DFT results

| Crystal | Symmetry | Method | ε2 at 0.5 eV excluding the intraband (Drude) term | ε2 at 0.75 eV excluding the intraband (Drude) term | ε2 at 1 eV excluding the intraband (Drude) term | ε2 at 1.25 eV excluding the intraband (Drude) term | ε2 at 1.5 eV excluding the intraband (Drude) term | ε2 at 2 eV excluding the intraband (Drude) term |
|---|---|---|---|---|---|---|---|---|
| Al2Mg3Ba | C2/m, #12 | DFT (r2SCAN) | 55 | 34 | 30 | 26 | 24 | 22 |
| In13Mg3 | P4/mmm, #123 | DFT (r2SCAN) | 202 | 143 | 104 | 57 | 30 | 12 |